Computed values

Compound; Space group; System; Method; Electron work function [eV]
scandium indium nitride (Sc₂InN₃); P4/nmm; (1 0 0) surface plane, 8.0 Å thick; GGA-PBEsol; 3.75
titanium tungsten nitride (TiWN₂); P3m1; (11-20) surface plane, 7.6 Å thick; optB88-vdW; 4.01
CsF2; -; (001) film, about 11 Å thick, with Br for the outermost F; DFT-LDA; 5.96
MoSi2-type Au₂Al; I4/mmm; (1 0 0) surface plane, 6.7 Å thick; MVS; 4.25
manganese hafnium antimonide (MnHfSb₂); P-3m1; (10-10) surface plane, 10.3 Å thick; BLYP; 4.24
Co-Cu-Al compound CoCu₃Al; I4mm; (1 1 0) surface plane, 5.6 Å thick; GGA-PBEsol; 4.67
Co2AuSn4; R-3m; (0001) surface, 9.0 Å film; r2SCAN meta-GGA; 4.27
VSiTe; P4/nmm; free-standing 2D crystal, thickness of 3 layers; r2SCAN+D3(BJ); 4.55
Mg6Ir2Ag; P-3m1; (0001) surface, 8.5 Å film; TASK; 2.94
gold tin germanide (Au₃Sn₂Ge₂); C2/m; (0 0 1) surface plane, 12.5 Å thick; r2SCAN meta-GGA; 4.46
Zr₅NO₂; C2/c; (1 0 0) surface plane, 10.1 Å thick; GGA-PBEsol; 3.17
Sr₃Co₂O₄Cl₂; I4/mmm; (1 0 1) surface plane, 3.8 Å thick; r2SCAN meta-GGA; 4.39